DFT results

compound, symmetry, theory, result
Y₂IrPt₃Al₄, #115, r²SCAN, electronic DOS at the Fermi energy 0.63 per eV per atom
Cs₂GaAcI₆, #12, r2SCAN+rVV10, E above hull 95 meV/atom; cohesive energy of the solid 3.19 eV atom⁻¹; mass density 4.47 g cm⁻³; formation enthalpy with spin-orbit coupling -1.464 eV atom⁻¹
ZrPd6Ga, P4/mmm, r²SCAN, elastic tensor component C11 241 GPa; elastic tensor component C12 152 GPa; elastic tensor component C13 148 GPa; elastic tensor component C33 236 GPa; elastic tensor component C44 93.2 GPa; elastic tensor component C66 86.0 GPa
Sr6Rh2Pt, P-31m, r²SCAN, plasma energy ħω_p 2.63 eV; Fermi-surface rms average of vF 4.69 ×10⁵ m/s; resistivity–mean free path product (ρλ) 34.0 ×10⁻¹⁶ Ω m²; minimum unscreened plasma frequency 2.34 eV; largest intraband plasma frequency 3.14 eV; best-axis ρλ 25.3 ×10⁻¹⁶ Ω m²
Y₃InN, #194, r²SCAN, reflectance at 450 nm 40 %; reflectance at 550 nm 43 %; reflectance at 633 nm 46 %; reflectance at 650 nm 45 %
YMg₂Au₄Sn, #166, r²SCAN, theoretical band-gap energy (incl. SOC) 0.00 eV
Hf5TaCo6, Immm, r²SCAN, formation energy from the elements -0.36 eV atom⁻¹
Mn₂HfGe₄O₁₂, #125, r2SCAN+U, n(Ge 4p) per atom summed over filled states 1.0; centroid of the occupied Ge 4p PDOS (E_VBM = 0) -5.94 eV; n(O 2p) per atom summed over filled states 5.1; centroid of the occupied O 2p PDOS (E_VBM = 0) -4.21 eV